Computed values

## Zn at the Σ9 (221)[1-10] symmetric tilt grain boundary in fcc Cu, 1.3 solute atoms per nm²
RPBE results
remark: the same calculation in r2SCAN missed its lab check
strongest-binding-site segregation energy, relative to the most stable site in bulk Cu (negative if bound): -0.05 eV